With r²SCAN, we obtain for ordered inverse spinel Ga2MgO4 in P4122 an average Mg Bader charge of 1.75 e, an average Ga Bader charge of 1.97 e and an average O Bader charge of -1.42 e.
With r²SCAN, we obtain for O6Pm2Rb3Sm in C2/m an average Rb Bader charge of 0.80 e, an average Pm Bader charge of 2.11 e, an average Sm Bader charge of 2.11 e and an average O Bader charge of -1.46 e.
Calculations on La5Al2Ge2 in Cmce with r²SCAN yield an average La Bader charge of 1.29 e, an average Al Bader charge of -1.36 e and an average Ge Bader charge of -1.87 e.
Calculations on CrN2Zn in Pna21 with r²SCAN yield an average Zn Bader charge of 1.14 e, an average Cr Bader charge of 1.70 e and an average N Bader charge of -1.42 e.